Calculated properties

[PET-MAD-S 1.6 (machine-learned potential)] MoP2 (space group Cmc21), (010) surface, 22.5 Å film: surface formation energy = 1.4 J m-2
[DFT (LDA)] Al4Ga2Se3S3, sheet (remark: doubtful): direction-averaged hole mass m_h (harmonic mean) = 2.743 mₑ